Simulation summary

HSE06@PBE run on MgCdZnS₃ [P3m1] finished: calculated electronic band gap = 2.78 eV
PBE0@PBE run on α-magnesium sulfate, +2.4% uniaxial strain along [010] finished: calculated electronic band gap = 8.44 eV
PBE run on 3R-molybdenum disulfide [R3m] finished: calculated electronic band gap = 0.76 eV
PBEsol run on orthorhombic zinc silicon nitride [Pna2₁], -2% biaxial strain in the (010) plane finished: calculated electronic band gap = 3.28 eV